According to optB88-vdW//r2SCAN+rVV10, the reaction O-[C3H9Si]* + Hf(NMe2)4 → O-Hf(NMe2)3* + [C3H9Si]NMe2 (Hf(NMe2)4 = tetrakis(dimethylamido)hafnium) at a full inhibitor layer of (dimethylamino)trimethylsilane (bound by SiMe3(NMe2) + H* → SiC3H9* + C2H7N; 0.7 per nm²) on methylated a-SiO2 slab modeling SiOCH, bearing 2.8 Si-CH3 groups and 1.4 OH groups per nm² (supercell area of 1.45 nm²) (remark: not checked against measurements; an unconfirmed saddle; one patch of a glass that a learned potential made; the slab may have a lower form) has a transition-state energy (relative to the separated reactants) of 0.39 eV and an activation barrier (from the adsorbed state) of 1.55 eV.
At the rev-vdW-DF2//r2SCAN+rVV10 level, the reaction [CH2O]* + Mo(cht)(CO)3 → [CH2O]Mo(cht)(CO)2* + CO (Mo(cht)(CO)3 = tricarbonyl(cycloheptatriene)molybdenum) at a full inhibitor layer of trimethoxy(propyl)silane (bound by Si(nPr)(OMe)3 → SiC5H13O2* + CH2O* + ½ H2; 2.0 per nm²) on bare W(110) (1.48 nm² cell) (remark: not checked against measurements; from a constrained structure, not a true saddle; the constraint may raise the top) shows a transition-state energy (relative to the separated reactants) of 1.74 eV and an activation barrier (from the adsorbed state) of 2.52 eV.
At the rev-vdW-DF2//r2SCAN+rVV10 level, the reaction HfCp2Cl2 → Hf(C5H5)2Cl* + Cl* (HfCp2Cl2 = dichlorobis(cyclopentadienyl)hafnium) at a full inhibitor layer of (dimethylamino)trimethylsilane (bound by SiMe3(NMe2) → SiC5H14N* + ½ H2; 1.9 per nm²) on pristine Ru(0001) (supercell area of 1.57 nm²) (remark: not checked against measurements; an unconfirmed saddle; the inhibitors move aside, over an unknown barrier) shows a transition-state energy (relative to the separated reactants) of 0.26 eV, an activation barrier (from the adsorbed state) of 0.76 eV and a shift of the transition-state energy by the inhibitor (inhibited less uninhibited surface, each at its best site) of 1.98 eV.
At the optB88-vdW//r2SCAN+rVV10 level, the reaction [C8H17S]* + MoCl5 → Cl* + [C8H17S]MoCl4 at a full inhibitor layer of 1-octanethiol (bound by OctSH + OH* → C8H17S* + H2O; 4.5 per nm²) on a-Al2O3 (7.2 OH/nm²) (supercell area of 1.11 nm²) (remark: not checked against measurements; from a constrained structure, not a true saddle; one patch of a glass that a learned potential made; the slab has a lower form; the top may be a constrained point on the way into the layer) shows a transition-state energy (relative to the separated reactants) of 0.06 eV.